Calculated properties

- rock-salt MgO with 8 Zn for Mg in 16 formula units, one quasi-random cell, stress-free, space group P1, pseudocubic axes a ≤ b ≤ c, single domain at 0 K and fixed strain: LDA (remark: the same calculation in r2SCAN+rVV10 missed its lab check; r2SCAN+rVV10 misses the rise in permittivity seen in real (Be,Mg)O films) mean static permittivity 15.1, static permittivity along a 14.9, static permittivity along b 15.1, static permittivity along c 15.2
- perovskite-phase CaTiO3 with Sr occupying 1 of the Ca sites and Hf occupying 1 of the Ti sites in 8 formula units, one SQS supercell relaxed to zero stress, P1 symmetry, apc ≤ bpc ≤ cpc, monodomain, fixed-strain response at T = 0 K: PBEsol (remark: the same calculation in r2SCAN+rVV10 missed its lab check; the perovskite cell's tilts and polarity may come from its cation order; the cell is polar, so this may be a frozen ferroelectric's response; r2SCAN+rVV10 overestimates undoped CaTiO3's permittivity) mean static permittivity 153, static permittivity along a 231, static permittivity along b 118, static permittivity along c 109
- polar o-phase Hf0.5Zr0.5O2 (Pca21, No. 29) with anion-site fractions of 3.12% N and 3.12% F, unstressed, disorder represented by a single Hf16Zr16O60N2F2 quasirandom cell: r²SCAN mean static permittivity (at fixed strain) 23.2, static permittivity along the long axis a (at fixed strain) 20.4, static permittivity along b (at fixed strain) 24.5, static permittivity along the polar axis c (at fixed strain) 24.8
- perovskite-phase SrTiO3 with Nd occupying 3 of the Sr sites and Al occupying 3 of the Ti sites in 8 formula units, one SQS supercell relaxed to zero stress, P1 symmetry, apc ≤ bpc ≤ cpc, monodomain, fixed-strain response at T = 0 K: LDA (remark: the same calculation in r2SCAN+rVV10 missed its lab check; the cell is polar, so this may be a frozen ferroelectric's response; omits the quantum motion that keeps real SrTiO3 non-polar) mean static permittivity 68.3, static permittivity along a 72.8, static permittivity along b 91.7, static permittivity along c 40.3
- Lu-doped monoclinic HfO2 (P21/c) with Lu on 6.25% of cation sites and charge-compensating vacancies on 1.56% of O sites, epitaxially strained to the (001) plane of the polar phase at -2% biaxial strain, in its own lowest-energy orientation, single Hf30Lu2O63 SQS: LDA (remark: not checked against measurements) mean static permittivity (at fixed strain) 16.4, static permittivity normal to the film (at fixed strain, with its long axis along the film's normal and its twofold axis in the film's plane) 14.2, mean optical permittivity 4.97, lowest principal static permittivity (at fixed strain) 13.9, middle principal static permittivity (at fixed strain) 17.2, highest principal static permittivity (at fixed strain) 18.1
- La,Y-codoped polar orthorhombic (Pca2_1) HfO2 with La on 3.12% and Y on 3.12% of the cation sites and compensating vacancies on 1.56% of the O sites, unstressed, disorder represented by a single Hf30LaYO63 quasirandom cell: r²SCAN mean static permittivity (at fixed strain) 22.1, static permittivity along the long axis a (at fixed strain) 19.9, static permittivity along b (at fixed strain) 23.3, static permittivity along the polar axis c (at fixed strain) 23.2
- monoclinic (P21/c) Hf0.5Zr0.5O2 with Zn on 3.12% of the cation sites and W on 3.12% of the cation sites, stress-free, one quasi-random Hf15Zr15ZnWO64 cell: PBEsol mean static permittivity (at fixed strain) 20.3, lowest principal static permittivity (at fixed strain) 16.7, middle principal static permittivity (at fixed strain) 21.2, highest principal static permittivity (at fixed strain) 23.0
- nitrogen- and hydrogen-codoped monoclinic ZrO2, space group P21/c, with N on 1.56% and H on 1.56% of anion sites, σ = 0, Zr32O62NH supercell: r2SCAN+rVV10 mean static permittivity (at fixed strain) 19.6, lowest principal static permittivity (at fixed strain) 16.3, middle principal static permittivity (at fixed strain) 20.7, highest principal static permittivity (at fixed strain) 21.9
- vacancy-compensated P42/nmc HfO2 with 12.5 cation% La and 3.12% of the O sites empty (dopants filling adjacent cation layers in sequence, layer normal along c of the polar phase), σ = 0, Hf28La4O62 supercell: PBEsol (remark: the same calculation in r2SCAN+rVV10 missed its lab check; the tetragonal cell is distorted, and is tetragonal only on average; the cell is held, and may deform if free) mean static permittivity (at fixed strain) 31.8, lowest principal static permittivity (at fixed strain) 27.7, middle principal static permittivity (at fixed strain) 30.2, highest principal static permittivity (at fixed strain) 37.6
- Eu-doped tetragonal (P42/nmc) ZrO2 with Eu on 12.5% of cation sites and compensating vacancies on 3.12% of O sites, unstressed, disorder represented by a single Zr28Eu4O62 quasirandom cell: r²SCAN (remark: the same calculation in r2SCAN+rVV10 missed its lab check; the tetragonal cell is distorted, and is tetragonal only on average; the cell is held, and may deform if free) mean static permittivity (at fixed strain) 37.7, lowest principal static permittivity (at fixed strain) 30.3, middle principal static permittivity (at fixed strain) 35.2, highest principal static permittivity (at fixed strain) 47.7
- perovskite superlattice with SrTiO3 and SrHfO3 layered parallel to the (001) plane, 2 and 2 cation planes in turn, stress-free, space group Pmc21, pseudocubic axes a ≤ b, single domain at 0 K and fixed strain: PBEsol (remark: the same calculation in r2SCAN+rVV10 missed its lab check; the cell is polar, so this may be a frozen ferroelectric's response; omits the quantum motion that keeps real SrTiO3 non-polar) mean static permittivity 39.0, static permittivity normal to the layers 47.5, static permittivity along a 34.7, static permittivity along b 34.7, static permittivity along c 47.5
- (In, Sb) co-doped rutile TiO2 with 1 In and 1 Sb on Ti sites in 16 formula units, lowest-energy config. found, zero-stress cell, s.g. Cm, ideal-rutile axes a ≤ b, monodomain, const. strain, 0 K: PBEsol (remark: the same calculation in r2SCAN+rVV10 missed its lab check; the rutile cell can't hold a distortion that may lower it; a very soft mode makes the permittivity uncertain along one axis; functionals disagree over twofold along one direction; functionals disagree on whether it's polar; the cell is polar, so this may be a frozen ferroelectric's response; undoped rutile TiO2 comes out much too soft) mean static permittivity 740, static permittivity along a 970, static permittivity along b 970, static permittivity along c 273
- (Ge, Ce) co-doped monoclinic ZrO2 (P21/c) with 3.12% Ge and 3.12% Ce on the cation sites, unstressed, disorder represented by a single Zr30GeCeO64 quasirandom cell: r2SCAN+rVV10 mean static permittivity (at fixed strain) 20.1, lowest principal static permittivity (at fixed strain) 16.9, middle principal static permittivity (at fixed strain) 20.6, highest principal static permittivity (at fixed strain) 22.9
- perovskite BaZrO3 supercell of 8 formula units with 1 Zr replaced by W and 1 Ba removed, lowest-energy configuration found, zero stress, SG R3m, pseudocubic a ≤ b ≤ c, single-domain, 0 K, strain held fixed: LDA (remark: the same calculation in r2SCAN+rVV10 missed its lab check) mean static permittivity 44.1, static permittivity along a 44.1, static permittivity along b 44.1, static permittivity along c 44.1
- Sr/Nb co-doped tetragonal HfO2 (P42/nmc) with 6.25% Sr and 12.5% Nb on the cation sites, unstressed, disorder represented by a single Hf26Nb4Sr2O64 quasirandom cell: r2SCAN+rVV10 (remark: this method missed its lab check; the tetragonal cell is distorted, and is tetragonal only on average; linear only in small fields; functionals disagree widely) mean static permittivity (at fixed strain) 37.6, lowest principal static permittivity (at fixed strain) 18.9, middle principal static permittivity (at fixed strain) 44.4, highest principal static permittivity (at fixed strain) 49.3
- Cd-alloyed rock-salt MgO containing 8 Cd in place of Mg per 16 formula units, one SQS supercell relaxed to zero stress, P1 symmetry, apc ≤ bpc ≤ cpc, monodomain, fixed-strain response at T = 0 K: r2SCAN+rVV10 with PBEsol's Born charges and ε∞ (remark: this method missed its lab check; r2SCAN+rVV10 misses the rise in permittivity seen in real (Be,Mg)O films) mean static permittivity 24.0, static permittivity along a 21.7, static permittivity along b 22.7, static permittivity along c 27.7
- Hf0.25Zr0.75O2:Ti (Pca2₁, Ti on 6.25% of cation sites), unstressed, disorder represented by a single Zr23Hf7Ti2O64 quasirandom cell: PBEsol mean static permittivity (at fixed strain) 27.9, static permittivity along the long axis a (at fixed strain) 23.7, static permittivity along b (at fixed strain) 31.0, static permittivity along the polar axis c (at fixed strain) 29.0
- Ruddlesden-Popper phase Sr4Ti3O10 with 2 Sn substituted for Ti in a cell of 2 formula units, lowest-energy arrangement found, stress-free, space group P21/c, axes of the ideal Ruddlesden-Popper cell with a ≤ b, single domain at 0 K, clamped strain: LDA (remark: the same calculation in r2SCAN+rVV10 missed its lab check; the Ruddlesden-Popper cell can't hold tilts that may lower it; functionals give different space groups) mean static permittivity 71.4, static permittivity along a 96.8, static permittivity along b 96.8, static permittivity along c 20.8
- perovskite SrZrO3 with 1 Zn for Sr in 8 formula units, stress-free, space group Pm, pseudocubic axes a ≤ b ≤ c, single domain at 0 K and fixed strain: r2SCAN+rVV10 with PBEsol's Born charges and ε∞ (remark: this method missed its lab check; the cell is polar, so this may be a frozen ferroelectric's response) mean static permittivity 30.4, static permittivity along a 30.8, static permittivity along b 30.5, static permittivity along c 29.9
- Y/W co-substituted anatase TiO2 with 2 Y and 1 W on the Ti sublattice per 16 f.u., stress-free P1 cell, most stable atomic arrangement found, axes from the ideal anatase lattice (a ≤ b), evaluated for a single domain at 0 K with strain clamped: PBEsol (remark: the same calculation in r2SCAN+rVV10 missed its lab check; the cell is polar, so this may be a frozen ferroelectric's response) mean static permittivity 41.9, static permittivity along a 49.8, static permittivity along b 52.6, static permittivity along c 23.4
- rock-salt MgO with 1 B for Mg and 1 N for O in 16 formula units, lowest arrangement found, stress-free, space group Cm, pseudocubic axes a ≤ b ≤ c, single domain at 0 K and fixed strain: PBEsol (remark: the same calculation in r2SCAN+rVV10 missed its lab check; r2SCAN+rVV10 misses the rise in permittivity seen in real (Be,Mg)O films) mean static permittivity 10.5, static permittivity along a 10.2, static permittivity along b 10.7, static permittivity along c 10.7
- tetragonal (P42/nmc) Hf0.5Zr0.5O2 with Eu on 12.5% of the cation sites and compensating vacancies on 3.12% of the O sites, stress-free, one quasi-random Hf14Zr14Eu4O62 cell: LDA (remark: the same calculation in r2SCAN+rVV10 missed its lab check; the tetragonal cell is distorted, and is tetragonal only on average; nearer to cubic than to tetragonal) mean static permittivity (at fixed strain) 28.6, lowest principal static permittivity (at fixed strain) 25.5, middle principal static permittivity (at fixed strain) 29.4, highest principal static permittivity (at fixed strain) 30.9
- perovskite-phase GdScO3, (111)-oriented film under -2% biaxial strain, space group P21/c, pseudocubic axes with a ≤ b ≤ c, single domain, 0 K, constant strain: PBEsol (remark: not checked against measurements) mean static permittivity 25.4, static permittivity normal to the film 26.0, static permittivity along a 27.4, static permittivity along b 24.5, static permittivity along c 24.5
- polar orthorhombic HfO2 (space group Pca2_1) with 6.25% of the cations replaced by Y and 3.12% by W, unstressed, disorder represented by a single Hf29Y2WO64 quasirandom cell: PBEsol mean static permittivity (at fixed strain) 23.2, static permittivity along the long axis a (at fixed strain) 20.6, static permittivity along b (at fixed strain) 25.8, static permittivity along the polar axis c (at fixed strain) 23.1